DFT results

[r²SCAN] gallium zinc oxide (amorphous, 5 Ga per 1 Zn), O atom (bonded to 3 Ga; 3.03 Å from the defect) at interstitial H (charge -1; as H on metal; nearest metals Ga at 1.6 Å, Ga at 2.3 Å, Ga at 2.6 Å, Ga at 3.0 Å and Ga at 3.2 Å) (remark: not checked against measurements; a learned potential made the glass; usually not the lowest form at this charge; without the cell's charged background, about 0.2 eV higher per unit of positive charge; with the core hole its sign may differ): initial-state O 1s core-level binding energy shift relative to the O average in the defect-free film = -0.03 eV, O 1s binding energy shift without final-state effects, relative to the same atom in the absence of the defect = -0.35 eV
[r²SCAN] indium zinc oxide (amorphous, 1 In per 1 Zn), O atom (bonded to 3 In and 1 Zn; 3.87 Å from the defect) at an O vacancy (charge 0; the missing O was bonded to 1 In and 3 Zn; nearest metals In at 1.9 Å, Zn at 2.0 Å, Zn at 2.3 Å, Zn at 2.4 Å and In at 2.9 Å) (remark: not checked against measurements; a learned potential made the glass; it may ionize in a larger cell; with the core hole its sign may differ): initial-state O 1s core-level binding energy shift relative to the O average in the defect-free film = -0.01 eV, O 1s binding energy shift without final-state effects, relative to the same atom in the absence of the defect = -0.05 eV
[r²SCAN] a-InGaZnO (In:Ga:Zn = 1:4:1), O atom (bonded to 1 In and 2 Ga; 3.87 Å from the defect) at an O vacancy (charge +2; the missing O was bonded to 3 Ga; nearest metals Ga at 2.4 Å, Ga at 2.7 Å, Ga at 2.9 Å, Ga at 3.3 Å and Ga at 3.5 Å) (remark: not checked against measurements; a learned potential made the glass; without the cell's charged background, about 0.2 eV higher per unit of positive charge; with the core hole its sign may differ): initial-state O 1s core-level binding energy shift relative to the O average in the defect-free film = -0.30 eV, O 1s binding energy shift without final-state effects, relative to the same atom in the absence of the defect = -0.04 eV
[r²SCAN] a-InGaZnO (In:Ga:Zn = 5:1:6), O atom (bonded to 1 In and 3 Zn; 3.33 Å from the defect) at an O vacancy with one H 2.7 Å away (charge -1; as H on metal; the missing O was bonded to 1 In and 3 Zn; the metals nearest to the vacant site are Zn at 1.6 Å, Zn at 1.8 Å, In at 2.0 Å, Zn at 2.2 Å and Zn at 3.1 Å) (remark: not checked against measurements; a learned potential made the glass; it may ionize in a larger cell; metals trap two of the electrons, and in HSE06 such forms are almost never as stable as charge +1; without the cell's charged background, about 0.2 eV higher per unit of positive charge; with the core hole its sign may differ): initial-state O 1s core-level binding energy shift relative to the O average in the defect-free film = 0.10 eV, O 1s binding energy shift without final-state effects, relative to the same atom in the absence of the defect = 0.06 eV
[r²SCAN] a-InGaZnO (In:Ga:Zn = 3:1:1), O atom (bonded to 2 In and 1 Zn; 1.93 Å from the defect) at an O vacancy holding two H (charge +2; as one H on metal and a hydroxyl; the missing O was bonded to 2 In and 1 Ga; nearest metals Ga at 1.7 Å, In at 2.3 Å, In at 2.9 Å, In at 3.3 Å and Zn at 3.4 Å) (remark: not checked against measurements; a learned potential made the glass; includes a lasting rearrangement of the glass; without the cell's charged background, about 0.2 eV higher per unit of positive charge; with the core hole its sign may differ): initial-state O 1s core-level binding energy shift relative to the O average in the defect-free film = 0.17 eV, O 1s binding energy shift without final-state effects, relative to the same atom in the absence of the defect = 0.51 eV
[r²SCAN] a-InGaZnO (In:Ga:Zn = 4:1:1), O atom (bonded to 2 In and 1 Ga; 3.13 Å from the defect) at an O vacancy holding one H (charge -1; as H on metal; the missing O was bonded to 4 In; nearest metals In at 1.8 Å, In at 2.1 Å, In at 2.5 Å, In at 2.5 Å and Ga at 3.4 Å) (remark: not checked against measurements; a learned potential made the glass; it may ionize in a larger cell; metals trap two of the electrons, and in HSE06 such forms are almost never as stable as charge +1; without the cell's charged background, about 0.2 eV higher per unit of positive charge; with the core hole its sign may differ): initial-state O 1s core-level binding energy shift relative to the O average in the defect-free film = 0.37 eV, O 1s binding energy shift without final-state effects, relative to the same atom in the absence of the defect = 0.02 eV
[r²SCAN] indium gallium oxide (amorphous, 1 In per 5 Ga), O atom (bonded to 3 Ga; 2.68 Å from the defect) at an O vacancy (charge +2; the missing O was bonded to 3 Ga; nearest metals Ga at 2.0 Å, Ga at 2.0 Å, Ga at 2.3 Å, Ga at 2.8 Å and Ga at 3.0 Å) (remark: not checked against measurements; a learned potential made the glass; without the cell's charged background, about 0.2 eV higher per unit of positive charge; with the core hole its sign may differ): initial-state O 1s core-level binding energy shift relative to the O average in the defect-free film = 0.60 eV, O 1s binding energy shift without final-state effects, relative to the same atom in the absence of the defect = 0.76 eV
[r²SCAN] amorphous InGaZnO4 cooled from the melt at 3 K/ps, O atom (bonded to 1 In, 1 Ga and 2 Zn; 3.78 Å from the defect) at an O vacancy (charge +2; the missing O was bonded to 1 In and 1 Ga; nearest metals In at 2.3 Å, Zn at 2.9 Å, Ga at 3.1 Å, In at 3.2 Å and In at 3.3 Å) (remark: not checked against measurements; a learned potential made the glass; includes a lasting rearrangement of the glass; without the cell's charged background, about 0.2 eV higher per unit of positive charge; with the core hole its sign may differ): initial-state O 1s core-level binding energy shift relative to the O average in the defect-free film = -0.27 eV, O 1s binding energy shift without final-state effects, relative to the same atom in the absence of the defect = -0.14 eV
[r²SCAN] amorphous In-Ga oxide (In:Ga = 1:2), O atom (bonded to 1 In and 2 Ga; 3.31 Å from the defect) at an O vacancy (charge +2; the missing O was bonded to 1 In and 2 Ga; nearest metals In at 2.1 Å, Ga at 2.2 Å, Ga at 2.4 Å, Ga at 3.0 Å and Ga at 3.7 Å) (remark: not checked against measurements; a learned potential made the glass; includes a lasting rearrangement of the glass; without the cell's charged background, about 0.2 eV higher per unit of positive charge; with the core hole its sign may differ): initial-state O 1s core-level binding energy shift relative to the O average in the defect-free film = 0.53 eV, O 1s binding energy shift without final-state effects, relative to the same atom in the absence of the defect = 0.13 eV
[r²SCAN] gallium zinc oxide (amorphous, 1 Ga per 5 Zn), O atom (bonded to 1 Ga and 3 Zn; 2.75 Å from the defect) at an O vacancy holding one H (charge +1; as H on metal; the missing O was bonded to 2 Ga and 1 Zn; nearest metals Ga at 1.7 Å, Zn at 2.0 Å, Ga at 2.9 Å, Zn at 3.1 Å and Ga at 3.4 Å) (remark: not checked against measurements; a learned potential made the glass; without the cell's charged background, about 0.2 eV higher per unit of positive charge; with the core hole its sign may differ): initial-state O 1s core-level binding energy shift relative to the O average in the defect-free film = 0.59 eV, O 1s binding energy shift without final-state effects, relative to the same atom in the absence of the defect = 0.17 eV
[r²SCAN] indium gallium oxide (amorphous, 3 In per 1 Ga), O atom (bonded to 4 In; 3.12 Å from the defect) at an O vacancy holding one H (charge +1; as H on metal; the missing O was bonded to 3 In and 1 Ga; nearest metals In at 2.1 Å, Ga at 2.2 Å, In at 2.2 Å, In at 2.5 Å and In at 3.4 Å) (remark: not checked against measurements; a learned potential made the glass; without the cell's charged background, about 0.2 eV higher per unit of positive charge; with the core hole its sign may differ): initial-state O 1s core-level binding energy shift relative to the O average in the defect-free film = -0.26 eV, O 1s binding energy shift without final-state effects, relative to the same atom in the absence of the defect = 0.09 eV
[r²SCAN] indium zinc oxide (amorphous, 2 In per 1 Zn), O atom (bonded to 3 In and 1 Zn; to 2 In and 2 Zn without the defect; 2.19 Å from the defect) at an O vacancy (charge +2; the missing O was bonded to 2 In and 2 Zn; nearest metals Zn at 2.0 Å, In at 2.2 Å, Zn at 2.3 Å, In at 2.4 Å and In at 3.6 Å) (remark: not checked against measurements; a learned potential made the glass; includes a lasting rearrangement of the glass; without the cell's charged background, about 0.2 eV higher per unit of positive charge; with the core hole its sign may differ): initial-state O 1s core-level binding energy shift relative to the O average in the defect-free film = 0.09 eV, O 1s binding energy shift without final-state effects, relative to the same atom in the absence of the defect = 0.23 eV
[r²SCAN] indium gallium oxide (amorphous, 1 In per 1 Ga), O atom (bonded to 2 In and 2 Ga; 2.72 Å from the defect) at an O vacancy holding two H (charge +2; as one H on metal and a hydroxyl; the missing O was bonded to 3 Ga; nearest metals Ga at 1.9 Å, Ga at 2.0 Å, Ga at 2.4 Å, In at 3.3 Å and Ga at 3.3 Å) (remark: not checked against measurements; a learned potential made the glass; without the cell's charged background, about 0.2 eV higher per unit of positive charge; with the core hole its sign may differ): initial-state O 1s core-level binding energy shift relative to the O average in the defect-free film = 0.28 eV, O 1s binding energy shift without final-state effects, relative to the same atom in the absence of the defect = 0.09 eV
[r²SCAN] gallium zinc oxide (amorphous, 1 Ga per 2 Zn), O atom (bonded to 1 Ga and 3 Zn; 2.64 Å from the defect) at an O vacancy holding one H (charge -1; as H on metal; the missing O was bonded to 1 Ga and 3 Zn; nearest metals Zn at 1.3 Å, Ga at 1.7 Å, Zn at 2.0 Å, Zn at 2.1 Å and Zn at 3.2 Å) (remark: not checked against measurements; a learned potential made the glass; it may ionize in a larger cell; metals trap two of the electrons, and in HSE06 such forms are almost never as stable as charge +1; without the cell's charged background, about 0.2 eV higher per unit of positive charge; with the core hole its sign may differ): initial-state O 1s core-level binding energy shift relative to the O average in the defect-free film = 0.21 eV, O 1s binding energy shift without final-state effects, relative to the same atom in the absence of the defect = 0.03 eV